| Compound | Symmetry | Functional | Result |
|---|---|---|---|
| tetragonal double perovskite WZnSr2O6 | - | r²SCAN | formation energy -2.71 eV/atom |
| Cs2ZrAs2O6 | P-3m1 | r²SCAN | volume 18.7 Å³/atom |
| Na3Hg5Sb | P63/mcm | r²SCAN | density 8.68 g/cm³; energy above competing phases 61 meV/atom; cohesive energy 1.13 eV/atom; states at Fermi level 0.31 per eV per atom |
| AuAlCl4 | P-42c | HSE06+D3 | calculated least direct gap 3.79 eV; density 3.81 g/cm³; energy above competing phases 117 meV/atom |
| tetragonal NaKO | P4/nmm | r²SCAN+rVV10 | formation energy -1.30 eV/atom |
| orthorhombic Ho2SeS2 | Immm | r²SCAN+rVV10 | volume 26.7 Å³/atom |
| Zr2Nb2MoAl | Ama2 | r²SCAN | logarithmic mean energy of the phonons that couple in r2SCAN 14.4 meV; London penetration depth without defects in r2SCAN 83 nm; coherence length without defects in r2SCAN 16 nm; spread of the superconducting gap over the Fermi surface in r2SCAN 50 %; product of λ and the phonons' mean square energy in r2SCAN 287 meV² |
| orthorhombic AuSrSeF | Cmme | r²SCAN+rVV10 | density 7.73 g/cm³; energy above competing phases -3 meV/atom; cohesive energy 4.56 eV/atom |
| monoclinic KGeClF2 | P21/m | PBE | volume 24.3 Å³/atom |
| orthorhombic Ta3O7F | Pmma | r²SCAN, of the electrons alone, at long wavelengths | birefringence 0.391; refractive index 2.137 |
| rhombohedral SiB2O5 | R32 | r²SCAN+rVV10 | lowest optical vibration at Γ 44 cm⁻¹; highest vibration at Γ, with the longitudinal shift 1558 cm⁻¹ |
| tetragonal ThPb2S4 | I-42d | r²SCAN | electronic permittivity 10.54 |